Calculated properties

| crystal | space group | functional | result |
|---|---|---|---|
| Na3MnThCl9 | R-3 | r²SCAN+U+rVV10 | calculated Eg 4.10 eV |
| cubic MnNiP | F-43m | PBE | magnetic moment 1.33 μ_B/atom |
| orthorhombic CrSeCl | Pmmn | PBE | maximum magnetic moment on an individual atom 2.76 μB; μ0M 0.46 T; FM stabilisation energy against the most favourable competing order 0.1 meV per magnetic atom |
| Ca3MnN3 | P63/m | r2SCAN | mass per unit volume 3.25 g/cm^3; energy above the lowest-energy combination of other phases 24 meV/atom; energy of cohesion 4.43 eV atom⁻¹ |
| orthorhombic chrome carbide | - | PBE | magnetic moment 0.00 μ_B/atom |
| Li3VO4 | Pmn21 | r²SCAN+rVV10 | shear modulus 36 GPa; tensile modulus 93 GPa |
| monoclinic ZrSnS4 | P2/m | r²SCAN+rVV10 | mass per unit volume 4.05 g/cm^3; energy above the lowest-energy combination of other phases 66 meV/atom; energy of cohesion 4.72 eV atom⁻¹ |
| rhombohedral LaBi3O2Se4 | R3m | HSE06+D3 | cell volume per atom 23.3 Å³/atom |